Formula, Symmetry, Case, Functional, Remark, Result, measured
tetragonal Ga₄NAs₂Sb, I4̄2m, at 1 GPa, HSE06, -, computed energy gap 1.1 eV, -
PtCuSbS2, Cmc21, -, HSE06, doubtful, computed smallest valence-to-conduction band gap at the same k-point 1.043 eV, -
cubic MoV, Pm3̄m, 1 + 1 superlattice, HISS, -, computed energy gap 0.0 eV, -
monoclinic LaSrN₄, C2, -, PBEsol, -, bulk elastic modulus 87 GPa, -
hexagonal Ga₅Mg, P6̄2m, -, PBEsol, -, "density ρ 5.705 g/cm³; average distance from each atom to its closest neighbor 2.927 Å; a 5.131 Å; lattice parameter c 4.761 Å; ⟨dNN⟩ (Ga site, 12-fold coordination) 2.945 Å", -
rhombohedral NaScTe₂, R3m, -, HSE06, -, computed smallest valence-to-conduction band gap at the same k-point 2.109 eV, -
cubic Al₂CuCo, Fm3̄m, -, HSE06, -, c44 117.8 GPa; Hill-averaged Poisson ratio 0.317; vL (polycrystal) 6.414 km/s; S-wave velocity of the polycrystalline material 3.320 km/s; ΘD (elastic) 482.4 K, -
iridium, -, +0.8% biaxial strain in the (111) plane, PBEsol, -, bulk resistivity at room temperature 5 μΩ cm, "unstrained Ir (fcc, Fm-3m): resistivity = 4.9 μΩ cm"
hexagonal Li₂Ca₂SbBi, P6̄m2, -, SevenNet-l3i5 (machine-learned potential), without LO-TO splitting, highest phonon wavenumber at q = 0 (without LO–TO splitting) 333 1/cm, -
trigonal Pt₂ZrS₂Se₄, P3m1, -, rVV10, -, c33 40.12 GPa; c44 17.69 GPa; Hill-averaged Poisson ratio 0.247, -
monoclinic Ag₂BaSiSTe₃, Cm, -, PBEsol, -, bulk elastic modulus 36 GPa, -
tetragonal In₂CuAsSe₂, I4̄m2, -, PBEsol, -, volume per atom 25 Å^3/atom, -
tetragonal ZnAuCuGeSe₄, I4̄, -, PBEsol, -, lowest zone-center optical phonon frequency (negative if imaginary) 23.76 1/cm, -
orthorhombic lutetium tantalate, Cmc2₁, -, r²SCAN+rVV10, -, hole conductivity effective mass (directional harmonic mean) 1.880 m0, -
monoclinic ordered Mg₀.₅Zn₀.₅Se₀.₅S₀.₅, Cc, -, r²SCAN, -, ⟨ε∞⟩ 4.854; orientationally averaged refractive index in the long-wavelength limit 2.203, -
hexagonal GaInBP₃, P6₃mc, -2% biaxial strain in the (0001) plane, r²SCAN, -, volume per atom 18 Å^3/atom, -
thortveitite (Sc2Si2O7), C2/m, -0.5% uniaxial strain along [001], PBEsol, -, lowest zone-center optical phonon frequency (negative if imaginary) 135.9 1/cm; ⟨ε∞⟩ 3.598; orientationally averaged refractive index in the long-wavelength limit 1.897, "unstrained Sc2Si2O7 (thortveitite, C2/m): refractive index = 1.809 (single crystal, at 589 nm, greatest principal value)"
Ta5W, P-3m1, at 8 GPa, rSCAN, -, mean density of states in a window of roughly ±0.2 eV centred on EF 1.060 states/eV per atom, -
hexagonal ZrLiNO, P6̄m2, -, SCAN, -, hole conductivity effective mass (directional harmonic mean) 1.255 m0, -
tetragonal SnAg₂SrSi, I4mm, -, HSE06, -, lowest zone-center optical phonon frequency (negative if imaginary) 54.97 1/cm, -
InGa2Sb3, I-4m2, at 1 GPa, PBEsol, -, volume per atom 30 Å^3/atom, -
rhombohedral rubidium dibromoiodide, R3̄m, on the lattice of CsIBr2, PBEsol, without LO-TO splitting, highest phonon wavenumber at q = 0 (without LO–TO splitting) 169 1/cm, -
SnPbAuCl7, P1, -, r²SCAN, doubtful, hole conductivity effective mass (directional harmonic mean) 2.396 m0, -
cubic FeCa₄, Pm3̄m, on the lattice of Ca4Pt, r²SCAN, without LO-TO splitting, highest phonon wavenumber at q = 0 (without LO–TO splitting) 227 1/cm, -
orthorhombic Co₂CaGe₂, Fmmm, -, rev-vdW-DF2, -, mean density of states in a window of roughly ±0.4 eV centred on EF 0.573 states/eV per atom, -
Ag2In2TeSe3, C2, -, r²SCAN, -, volume per atom 29 Å^3/atom, -
rhombohedral ordered In₀.₂₅Ga₀.₇₅Sb₀.₅As₀.₅, R3m, -, PBEsol+D3(BJ), -, mean density of states in a window of roughly ±0.2 eV centred on EF 0.035 states/eV per atom, -
rhombohedral ZnLiSeCl, R3m, -, r²SCAN, -, volume per atom 22 Å^3/atom, -
orthorhombic Pt₃Ru, Cmmm, -, HSE06, -, volume per atom 15 Å^3/atom, -
rhombohedral Hg₇S₄Se₃, R3m, -, PBEsol, without LO-TO splitting, highest phonon wavenumber at q = 0 (without LO–TO splitting) 272 1/cm, -
tetragonal Li₂NaBrI₂, I4/mmm, at 3 GPa, HSE06, -, volume per atom 24 Å^3/atom, -
monoclinic NaK₂N₉, C2/m, -, evGW0@r²SCAN, -, computed energy gap 7.5 eV, -